Calculated properties

compound & symmetry & theory & result \\
\hline
orthorhombic SrGeOS & Pbcm, No. 57 & r2SCAN & highest lattice vibrational frequency 647 cm⁻¹; frequency of the highest longitudinal optical (LO) mode at the Γ point 647 cm⁻¹; phonon band centre 226 cm⁻¹; T$_D$ derived from the average phonon frequency 433 K; widest gap in the phonon density of states 16 cm⁻¹; zero-point energy 41.9 meV atom⁻¹ \\
orthorhombic CuBiS$_2$ & Pnma, No. 62 & r2SCAN+rVV10 & highest lattice vibrational frequency 329 cm⁻¹; phonon band centre 167 cm⁻¹; T$_D$ derived from the average phonon frequency 321 K; widest gap in the phonon density of states 26 cm⁻¹; zero-point energy 31.1 meV atom⁻¹; isochoric specific heat capacity (298 K) 0.277 J/g·K \\
AlNiNa$_2$F$_7$ weberite & - & r2SCAN+U & highest lattice vibrational frequency 713 cm⁻¹; frequency of the highest longitudinal optical (LO) mode at the Γ point 709 cm⁻¹ \\
G-phase Co$_{16}$Sc$_6$Si$_7$ & - & r2SCAN & highest lattice vibrational frequency 442 cm⁻¹; phonon band centre 239 cm⁻¹; T$_D$ derived from the average phonon frequency 459 K; widest gap in the phonon density of states 30 cm⁻¹; zero-point energy 44.5 meV atom⁻¹; isochoric specific heat capacity (298 K) 0.456 J/g·K \\